First-principles data

Compound, System, Theory, "Q_Bader(Zr), mean [e]", "Q_Bader(O), mean [e]", "Q_Bader(N), mean [e]"
polar orthorhombic ZrO2 (No. 29) with 3.12% of the anions replaced by N and 1.56% of the O sites vacant to balance charge, "Zr32O61N2 cell, energetically most favorable orientation of this phase when held to the polar phase's (001) plane at -2% equibiaxial strain", r2SCAN+rVV10, 2.67, -1.35, -1.69